Q: What does r2SCAN give for Sr2Ir2GaSi (P4mm)?
A: The DOS within ~0.4 eV of EF is 0.454 states/eV per atom.